Calculated properties

transition-state theory on r²SCAN+rVV10 (no better than guessing on published processes) run on bare Ru(0001) versus methylated amorphous SiO2 (a model of SiOCH), with 2.8 Si-CH3 and 1.4 OH per nm², initial uptake of RuO4 after the inhibitor N,N-dimethylaniline (100 Pa; a full layer wherever it stays), precursor at 10 Pa (remark: this method missed its lab check on sticking probabilities; first steps on ideal surfaces, not a film's selectivity; one patch of a glass that a learned potential made; the slab may have a lower form; this approach missed its lab check on selectivity; uptake on Ru(0001) may be too high; uptake on SiOCH may be too low) finished: log10 of the relative uptake rate on Ru(0001) versus SiOCH at 150 °C = 13.2, log10 of the relative uptake rate on Ru(0001) versus SiOCH at 250 °C = 11.5, log10 of the relative uptake rate on Ru(0001) versus SiOCH at 350 °C = 10.2